Computed values

Task: estimate the r2SCAN+D3(BJ) result for HfZrVS6 (P312) (remark: doubtful).
Answer: density of states N(E) averaged over approximately E_F ± 0.2 eV 0.507 states/eV per atom

Task: estimate the r²SCAN result for AuZn2Ga (P4/mmm).
Answer: density of states N(E) averaged over approximately E_F ± 0.2 eV 0.266 states/eV per atom and average Fermi velocity 10.22 10⁵ m/s

Task: estimate the r2SCAN+rVV10+SOC result for TaTi2S2Se4 (Cm) (-1.5% biaxial strain in the (001) plane).
Answer: density of states N(E) averaged over approximately E_F ± 0.2 eV 0.396 states/eV per atom

Q: What does rVV10 give for SnSSe (R3m)?
A: The density of states N(E) averaged over approximately E_F ± 0.2 eV is 0.398 states/eV per atom.